MACE-MPA-0+D3(BJ) (machine-learned potential) gives monoclinic BaSrHfS4 (P21/m, #11) a volume per atom of 28.4 Å3/atom.

PBEsol gives a neutral Ti self-interstitial in hexagonal Ti4C2AsP (P-6m2, #187) (32-atom host supercell, chemical potentials taken from the elemental phases) a formation energy E_f of 3.40 eV.

PBEsol gives a film, in (100) orientation, of CaCu9Cd2 (around 8 angstroms thick, outermost cadmium swapped out for silver) a WF of 4.54 eV.

PBEsol gives ScCrAs2 (R-3m) a volume per atom of 17.6 Å3/atom.

TM predicts that a (11-20)-oriented surface of rhombohedral LaYBi2 (R-3m, #166) (6.8 Å thick layer) (remark: doubtful: it includes the strain energy of another functional's geometry) has a surface energy γ of 1.10 J/m².

PBEsol gives neutral antisite Sb on the In sublattice (next to 2 P and 2 Sb) in orthorhombic In5AlP4Sb2 (Pmm2, #25) (24-atom host supercell, chemical potentials taken from the elemental phases) a formation energy E_f of 1.44 eV.

SCAN+rVV10 predicts that a freestanding sheet of rhombohedral GaGeSe (R-3m, #166) (N = 2 layers) has an electron affinity (EA) of 4.42 eV.

HSE12 gives monoclinic Ag2Sn2SiGeSe8 (C2, #5) a density of electronic states g(E) within roughly 0.4 eV on either side of the Fermi level of 0.349 states/eV per atom.

r²SCAN predicts that a film, in (10-11) orientation, of Pt2PdIn4 (thickness ≈ 7 Å, indices referred to the ordered cell) has a WF of 4.25 eV.

HSE06 predicts that a freestanding sheet of Ge4S6TeSe (remark: doubtful: it includes the strain energy of another functional's geometry) has an E_mix (reference: Ge2S3Se and Ge2S3Te sheets of the same type) of 1.058 meV per atom.

HSE06 gives a (110)-oriented surface of tetragonal SrMg2Y (P4/mmm, #123) (5.6 Å thick layer) a calculated band gap of 0.00 eV.

r²SCAN predicts that a (110)-oriented surface of cubic NbRhCoGa (F-43m, #216) (6.4 Å thick layer) (remark: doubtful) has a WF of 4.41 eV.